Computed values

When ordered CdS₀.₅Se₀.₅ [R-3m] is calculated with DFT-PBEsol (remark: doubtful), the density of states within about 0.2 eV of the Fermi level is 0.115 states/eV per atom.
When B27 TiSi (+2% [100] uniaxial strain) is calculated with DFT-PBE, the density of states within about 0.2 eV of the Fermi level is 0.330 states/eV per atom, the energy relative to the unstrained cell is 3.052 meV/atom and the uniaxial stress, positive in tension is 3.215 GPa.
When ThSi [P6₃/mmc] (starting prototype: wurtzite) is calculated with r²SCAN+SOC, the density of states within about 0.2 eV of the Fermi level is 0.267 states/eV per atom, the mean Fermi velocity is 2.776 10⁵ m/s and the energy relative to the Pnma structure is 437.7 meV/atom.
We ran PBE+SOC on NbN [Fm-3m] (on the lattice of ZrN) and found that its density of states within about 0.2 eV of the Fermi level is 0.536 states/eV per atom.
We ran DFT-PBEsol on Ni₂NCl [P-4m2] and found that its density of states within about 0.2 eV of the Fermi level is 0.548 states/eV per atom and its mean Fermi velocity is 1.452 10⁵ m/s.
When body-centered cubic La (at a pressure of 2 GPa) is calculated with DFT-PBEsol, the density of states within about 0.2 eV of the Fermi level is 2.704 states/eV per atom and the mean Fermi velocity is 3.300 10⁵ m/s.
We ran DFT (r2SCAN) on Sr₂HfNbO₆ [P4/mmm] and found that its density of states within about 0.2 eV of the Fermi level is 0.283 states/eV per atom.
We ran DFT-PBEsol on W4GeC3 [P-43m] and found that its density of states within about 0.2 eV of the Fermi level is 0.465 states/eV per atom.
We ran DFT-PBE on a two-dimensional crystal of MoReS₄ and found that its density of states within about 0.2 eV of the Fermi level is 0.552 states/eV per atom.
When Cd₃BN₃ [P4/mmm] is calculated with rev-vdW-DF2, the density of states within about 0.2 eV of the Fermi level is 0.082 states/eV per atom.
We ran DFT-PBE on Ti₃CoPd₂Ge₃ [Amm2] (+2% [001] uniaxial strain) and found that its density of states within about 0.2 eV of the Fermi level is 0.767 states/eV per atom, its energy relative to the unstrained cell is 2.340 meV/atom and its uniaxial stress, positive in tension is 2.589 GPa.
When W₃GaN [Pm-3m] is calculated with DFT-PBE, the density of states within about 0.2 eV of the Fermi level is 0.504 states/eV per atom.
We ran DFT-PBEsol on In3AlSb3As [Pmmm] (+1.6% uniaxial strain along [100]) and found that its density of states within about 0.2 eV of the Fermi level is 0.553 states/eV per atom.
We ran DFT-PBEsol on B2 ScRu [Pm-3m] (+3% [110] uniaxial strain) and found that its density of states within about 0.2 eV of the Fermi level is 0.913 states/eV per atom, its mean Fermi velocity is 5.172 10⁵ m/s, its energy relative to the unstrained cell is 6.375 meV/atom and its uniaxial stress, positive in tension is 4.282 GPa.
We ran DFT-PBE on Ti₂P₄Te [P-6m2] (same cell size and shape as Ti₂P₄Se) and found that its density of states within about 0.2 eV of the Fermi level is 0.489 states/eV per atom.
When WMoN2 [Pmm2] (+1% uniaxial strain along [100]) is calculated with revTPSS (remark: doubtful: the average over energy may be far from the value at the Fermi level itself, and can even change the other way), the density of states within about 0.2 eV of the Fermi level is 0.530 states/eV per atom.